Formula & Space group & System & experiment & Method & Remark & Result \\
\hline
orthorhombic AuRb$_{2}$Cl & Cmcm & - & - & MGGAC & - & calculated E$_{g}$^dir 0.516 eV \\
L12 Mn3Ge & Pm-3m & -1.2% uniaxial strain along [001] & unstrained Mn3Ge (D0_22, I4/mmm): saturation moment per atom = 0.23 μB (298 K, composition Mn3.4Ge) & r²SCAN+SOC & - & net magnetic moment μ 2.35 Bohr magnetons per atom \\
orthorhombic HfNb$_{2}$TaN$_{4}$ & Pmm2 & - & - & optB88-vdW & - & mean atomic volume 11.3 A^3/atom \\
cubic In$_{4}$Ni$_{3}$Cu & Im$\bar{3}$m & - & - & HSE06 & - & bulk modulus B 122 GPa \\
cubic IrTiP & F$\bar{4}$3m & P = 2 GPa & - & HISS & - & calculated band gap 2.20 eV \\
trigonal Ti$_{2}$HfGeC$_{4}$ & P3m1 & - & - & SevenNet-0 (machine-learned potential) & doubtful: it relaxed to a cell whose proportions differ from the given one's by over 8% & lowest zone-centre optic mode frequency (negative when imaginary) 86.05 cm⁻¹ \\
tetragonal InAgTe$_{2}$ & I$\bar{4}$2m & +0.5% (110) biaxial strain & unstrained InAgTe2 (I-42d): static permittivity = 16.1 (298 K) & r²SCAN & - & total (electronic + ionic) dielectric constant 11.1 \\
PdAl6Ge2 & P-62m & - & - & HISS & - & calculated band gap 0.00 eV \\
rhombohedral Hg$_{4}$CdMg$_{2}$S$_{7}$ & R3m & - & - & rev-vdW-DF2 & doubtful: it includes the strain energy of another functional's geometry & E$_{form}$ -0.64 eV/atom \\
trigonal Zn$_{3}$CdMg$_{2}$Te$_{6}$ & P3m1 & +0.8% (0001) biaxial strain & - & LDA & - & energy difference ΔE with respect to the unstrained lattice 1.009 meV/atom; average in-plane normal stress (+ tensile, − compressive) 0.660 GPa \\
orthorhombic AlSc$_{3}$O & Pmmm & - & - & HSE06 & - & calculated band gap 0.00 eV \\
orthorhombic TiNa$_{2}$K$_{2}$Te$_{4}$ & C222 & +1% (100) biaxial strain & - & HSE06 & without LO-TO splitting & maximum zone-center phonon frequency (no LO-TO splitting) 292 cm⁻¹ \\